Calculated properties

[PET-OMat-S (machine-learned potential)] TaTi3Ge4Si4 (C2): modulus of rigidity (Hill average) = 95.12 GPa, modulus of elasticity (Hill average) = 231.0 GPa, polycrystalline Poisson's ratio ν (Hill average) = 0.214, polycrystalline longitudinal sound velocity = 6.295 km s⁻¹, polycrystalline transverse sound velocity = 3.797 km s⁻¹, Θ_D (elastic) = 503.9 K
[PBE] orthorhombic Ga1 In2 Sb3 (Imm2, no. 44): modulus of rigidity (Hill average) = 21.75 GPa, modulus of elasticity (Hill average) = 55.04 GPa, polycrystalline Poisson's ratio ν (Hill average) = 0.265, calculated Vickers hardness (empirical relation) = 3.285 GPa, polycrystalline longitudinal sound velocity = 3.560 km s⁻¹, polycrystalline transverse sound velocity = 2.012 km s⁻¹
[SevenNet-l3i5 (machine-learned potential)] rock-salt NbC (Fm3̄m, no. 225): modulus of rigidity (Hill average) = 167.0 GPa, modulus of elasticity (Hill average) = 421.8 GPa, C11 = 652.4 GPa, C12 = 119.2 GPa, C44 = 120.9 GPa, polycrystalline Poisson's ratio ν (Hill average) = 0.263 [measured: shear modulus = 188 GPa (B1, 300 K), Young's modulus = 580 GPa, C11 = 620 GPa (rock salt, single crystal), C12 = 200 GPa (rock salt, single crystal), C44 = 150 GPa (rock salt, single crystal), Poisson's ratio = 0.21 (fcc)]
[SevenNet-l3i5 (machine-learned potential)] rhombohedral Al5 As1 Sb4 (R3m, no. 160): modulus of rigidity (Hill average) = 17.92 GPa, modulus of elasticity (Hill average) = 48.08 GPa, C11 = 73.88 GPa, C12 = 36.78 GPa, C13 = 37.23 GPa, C33 = 86.41 GPa